Simulation summary

formula  case  functional  remark  result
α-cristobalite SiO2(101) with 4.9 single silanols per nm²  reaction Zn-O-H* + AlMe3 → Zn-O-AlMe2* + CH4 (next cycle's ligand exchange; following O-H* + ZnMe2 → O-ZnMe* + CH4 and then O-ZnMe* + H2O → O-Zn(OH)* + CH4; the grafted Zn is bonded to one O and one OH of the surface), 1.63 nm² cell  r2SCAN+rVV10  -  ZPE contribution to E_a (from the adsorbed state) -0.12 eV; ΔZPE (separated reactants → transition state) -0.04 eV; ZPE contribution to the adsorption energy of the intact reactant 0.09 eV; zero-point energy correction to the reaction energy (separated reactants to separated products) 0.07 eV
amorphous HfO2 surface with 6.7 OH groups per square nanometer  reaction O-AlCl2* + H2O → O-AlCl(OH)* + HCl (co-reactant's ligand exchange; following O-H* + AlCl3 → O-AlCl2* + HCl; the grafted Al is bonded to one O and one OH of the surface), 1.19 nm² cell  rev-vdW-DF2//r2SCAN+rVV10  r2SCAN+rVV10 missed its lab check on barriers; a lower path may exist; one patch of a glass that a learned potential made; the barrier may be largely the molecule's release from another site  intrinsic activation energy (adsorbed state to transition state) 1.07 eV; transition-state energy relative to the separated reactants 0.21 eV; reverse energy barrier from the product state before desorption 0.23 eV; largest energy rise from any state to any later state along the reaction coordinate, including product desorption 1.23 eV